Simulation summary

We ran HISS on Sn on the vanadium site (Sn_V) in 1T-VS2 (P-3m1) (1 out of 9) (remark: doubtful) and found that its M_tot per cell is 8 μ_B.
We ran hybrid DFT (HSE06) on the neutral P vacancy (VP) (site 1 of 2) in Al5P3As2 (C2) (30-atom supercell) and found that its computed maximum gap around the Fermi energy is 0.990 eV, its computed occupied-unoccupied gap is 0.571 eV, its M_tot per cell is 1 μ_B and its largest atomic spin magnetic moment is 0.075 μ_B.
When La2Ni3Au4 (Fmmm) is calculated with hybrid DFT (HSE06), the E_form is -0.48 eV per atom.
When Mo on the Ru site (MoRu) (site 5 of 5) in Ru5Ir2Ni3 (P3m1) (Mo doping level: 20%) is calculated with PBEsol+DMFT, the largest paramagnetic-state d-shell local moment at long times is 0.387 μ_B and the max. instantaneous d moment is 1.748 μ_B.
We ran PBEsol+SOC on a (010) film of PbS2 (thickness ≈ 10 Å) and found that its valence band maximum below the vacuum level is 4.28 eV.
We ran AM05 on a neutral native H interstitial (H_i) in CsKPdH4 (I-4m2) (56-atom simulation cell, with respect to the elemental phases) (remark: doubtful: it includes the strain energy of another functional's geometry) and found that its E_form is 0.79 eV.
When the (001) Pt2Pd5 surface (C2/m) (18.2 Å thick film) is calculated with DFT (r2SCAN), the DOS near EF (about ±0.2 eV) is 1.795 states/eV per atom.
When Ge on the In site (GeIn) (site 1 of 2) in In3GaAl2Sb6 (P2) (1 out of 6) is calculated with hybrid DFT (HSE06), the computed occupied-unoccupied gap is 0.000 eV.